Simulation summary

| crystal | space group | case | method | remark | electrical resistivity in the T → 0 limit [μΩ·cm] | ρ_res/c (c = defect concentration) [μΩ cm per % of sites] |
|---|---|---|---|---|---|---|
| RuAl | Pm-3m | randomly placed Ni atoms on Ru sites, 2.8 per 100 lattice sites, or 6% of the Ru sites, atoms at rest, averaged over directions | PBEsol + Kubo-Greenwood | - | 6.3 | 2.2 |
| Ta | Im-3m, No. 229 | germanium atoms randomly occupying tantalum lattice sites, 6.0 defects per 100 lattice sites, static lattice, directionally averaged | LDA + Kubo-Greenwood on PBEsol geometries | - | 33.5 | 5.6 |
| CoSi2 | Fm-3m, No. 225 | iridium atoms randomly occupying cobalt lattice sites, 2.9 defects per 100 lattice sites, i.e. 9% of the Co sublattice, static lattice, directionally averaged | PBEsol + Kubo-Greenwood | the extrapolation to zero broadening is over 20% unsure | 7.0 | 2.4 |